Calculations on the reaction Si-O + H2S → Si-SH + H-O of one molecule with one Si-O bond in p-OSG (SiCOH) with 2 CH3 per 3 Si (cell composition Si27C18O45H54) (a single typical 1.61 Å bond between the attacked Si (bound to 4 O) and the leaving O (bound to 2 Si, bond angle 149°)) with r2SCAN+rVV10 (remark: this method missed its lab check on reaction energies; the glass is a bond-switching model) yield a free energy of reaction (each gas at 1 bar, 25 °C) of 1.62 eV, a free energy of reaction (each gas at 1 bar, 400 °C) of 2.23 eV and a free energy of reaction (each gas at 1 bar, 900 °C) of 3.00 eV.

With r2SCAN+rVV10, we obtain for the reaction Ta-N + CH3OH → Ta-OCH3 + H-N of one molecule with one Ta-N bond in amorphous Ta3N5 (at one 1.91 Å bond picked for a low product, with the attacked Ta bonded to 6 N, and the leaving N to 3 Ta at angles of 95° and 112° to the bond) (remark: this method missed its lab check on reaction energies; a learned potential made the glass; other bonds change too; the search is unsure in glasses with a metal; the molecule falls apart with no barrier; the attacked bond doesn't fully break) a free energy of reaction (each gas at 1 bar, 25 °C) of 0.60 eV, a free energy of reaction (each gas at 1 bar, 400 °C) of 1.39 eV and a free energy of reaction (each gas at 1 bar, 900 °C) of 2.39 eV.

Calculations on the reaction Na-O + H2 → Na-H + H-O of one molecule with one Na-O bond in non-crystalline Na2Si2O5 (at a representative 2.23 Å Na–O bond, with the attacked Na coordinated by 5 O, and the leaving O by 1 Si and 3 Na at 97°, 97° and 134° to that bond) with r2SCAN+rVV10 (remark: this method missed its lab check on reaction energies; a learned potential made the glass; other bonds change too; the search is unsure in glasses with a metal; the attacked bond doesn't fully break) yield a free energy of reaction (each gas at 1 bar, 25 °C) of 2.08 eV, a free energy of reaction (each gas at 1 bar, 400 °C) of 2.56 eV and a free energy of reaction (each gas at 1 bar, 900 °C) of 3.19 eV.

Calculations on the reaction Hf-O + HBr → Hf-Br + H-O of one molecule with one Hf-O bond in non-crystalline HfSiO4 (one site picked for a low-lying product, d(Hf–O) = 1.95 Å, ∠Hf–O–Hf = 107°, attacked Hf bound to 6 O, leaving O to 2 Hf) with r2SCAN+rVV10 (remark: this method missed its lab check on reaction energies; a learned potential made the glass; other bonds change too; the search is unsure in glasses with a metal; the molecule splits at another bond first; the attacked bond doesn't fully break) yield a free energy of reaction (each gas at 1 bar, 25 °C) of -0.80 eV, a free energy of reaction (each gas at 1 bar, 400 °C) of -0.25 eV and a free energy of reaction (each gas at 1 bar, 900 °C) of 0.46 eV.

Calculations on the reaction La-O + HCl → La-Cl + H-O of one molecule with one La-O bond in non-crystalline La2Si2O7 (at a representative 2.64 Å La–O bond, with the attacked La coordinated by 8 O, and the leaving O by 1 Si and 3 La at 94°, 98° and 113° to that bond) with r2SCAN+rVV10 (remark: this method missed its lab check on reaction energies; a learned potential made the glass; other bonds change too; the search is unsure in glasses with a metal; the molecule falls apart with no barrier; the attacked bond doesn't fully break) yield a free energy of reaction (each gas at 1 bar, 25 °C) of 0.14 eV, a free energy of reaction (each gas at 1 bar, 400 °C) of 0.76 eV and a free energy of reaction (each gas at 1 bar, 900 °C) of 1.56 eV.

With r2SCAN+rVV10, we obtain for the reaction Ti-O + NH3 → Ti-NH2 + H-O of one molecule with one Ti-O bond in amorphous TiSi2O6 (at one 1.82 Å bond picked for a low transition state, with the attacked Ti bonded to 4 O, and the leaving O to 2 Ti at an angle of 131° to the bond) (remark: this method missed its lab check on reaction energies; a learned potential made the glass; other bonds change too; the search is unsure in glasses with a metal) a free energy of reaction (each gas at 1 bar, 25 °C) of 0.27 eV, a free energy of reaction (each gas at 1 bar, 400 °C) of 0.85 eV and a free energy of reaction (each gas at 1 bar, 900 °C) of 1.56 eV.

Calculations on the reaction Si-O + HBr → Si-Br + H-O of one molecule with one Si-O bond in non-crystalline Hf2Si2O5N2 (representative scissile bond of 1.67 Å, attacked Si center bearing 2 O and 2 N, departing O 2-fold coordinated by Si with a bond angle of 129°) with r2SCAN+rVV10 (remark: this method missed its lab check on reaction energies; a learned potential made the glass; other bonds change too; the search is unsure in glasses with a metal) yield a free energy of reaction (each gas at 1 bar, 25 °C) of 1.89 eV, a free energy of reaction (each gas at 1 bar, 400 °C) of 2.51 eV and a free energy of reaction (each gas at 1 bar, 900 °C) of 3.31 eV.

With r2SCAN+rVV10, we obtain for the reaction Si-O + H2 → Si-H + H-O of one molecule with one Si-O bond in Si30B8O72 glass (a borosilicate with cation ratio B:Si = 4:15) (a single typical 1.63 Å bond between the attacked Si (bound to 4 O) and the leaving O (bound to 2 Si, bond angle 126°)) (remark: this method missed its lab check on reaction energies; the glass is a bond-switching model) a free energy of reaction (each gas at 1 bar, 25 °C) of 2.06 eV, a free energy of reaction (each gas at 1 bar, 400 °C) of 2.53 eV and a free energy of reaction (each gas at 1 bar, 900 °C) of 3.16 eV.